{"compound": "Ta3PbS6", "space_group": "P63/mcm", "system": "point defect Nb_Ta (site 1 of 2), substituted fraction x = 1/12", "method": "MACE-MPA-0 (machine-learned potential)", "substitution energy [eV]": -0.01}
{"compound": "TiAg4", "space_group": "I4/m", "system": "(100) face, thickness t = 9.6 Å", "method": "r2SCAN+SOC", "work function [eV]": 4.38}
{"compound": "BaRh2Sb", "space_group": "R-3m", "system": "point defect Si_Sb, substituted fraction x = 1/8", "method": "DFT (PBEsol)", "density of states within about 0.4 eV of the Fermi level [states/eV per atom]": 0.514}
{"compound": "Sc4AgZn2In", "space_group": "R-3m", "system": "point defect Sn_Zn, substituted fraction x = 1/8", "method": "MS0", "density of states within about 0.4 eV of the Fermi level [states/eV per atom]": 0.694}
{"compound": "InGa3P3Sb", "space_group": "P3m1", "system": "(11-20) face, thickness t = 8.1 Å", "method": "DFT (r2SCAN)", "surface energy [J/m2]": 0.52}
{"compound": "CoCu2Al2", "space_group": "I4mm", "system": "(110) face, thickness t = 4.2 Å", "method": "hybrid DFT (HSE06)", "density of states within about 0.2 eV of the Fermi level [states/eV per atom]": 0.264, "spin polarisation near the Fermi level [%]": 2.10, "largest spin moment on one atom [μB]": 1.889}
{"compound": "Sc3C", "space_group": "R-3m", "method": "hybrid DFT (HSE06)", "density of states within about 0.4 eV of the Fermi level [states/eV per atom]": 0.809}
{"compound": "TiHf2NbO8", "space_group": "Cmmm", "method": "MACE-MPA-0 (machine-learned potential)", "volume [Å³/atom]": 12.2}